Computed values

* SrMg$_2$Bi$_2$ (P$\bar{3}$m1), Mg$_{i}$ (q = 0), periodic cell with 30 atoms: PBE+D3 (remark: doubtful) net spin magnetic moment per cell 0.000 μ_B
* CdSnF$_6$ (R$\bar{3}$), Ga$_{Sn}$, +3% biaxial strain in the (0001) plane, 1/4 doping: DFT (PBE) net spin magnetic moment per cell 1 μ_B, maximum local spin moment 0.142 μ_B